Simulation summary

freestanding ZrO2 membrane with (101) faces and 7 cation layers, derived from the monoclinic P21/c polymorph, without adsorbed species / r2SCAN+rVV10 (remark: not checked against measurements; the k-mesh can miss a band edge) / depth of the bulk conduction band minimum below the mean vacuum level of the two faces: 2.08 eV
amorphous SiO2 with 4.1 OH per nm², (diethylamino)trimethylsilane adsorbed, 1.45 nm² cell / r2SCAN+rVV10 (remark: one patch of a glass that a learned potential made; the slab has a lower form) / shortest distance from the molecule's N to the surface's H: 1.59 angstrom / adsorption-induced elongation of the molecule's longest-stretched Si-N bond: 4 % / net Bader charge on the adsorbed molecule: 0.13 e